Simulation summary

[r2SCAN+U] NiHg2PoO6 [R-3, no. 148]: magnetic moment = 0.0 μ_B/atom
[r²SCAN] Co2NbTi [P4/mmm, no. 123]: magnetic moment = 0.7 μ_B/atom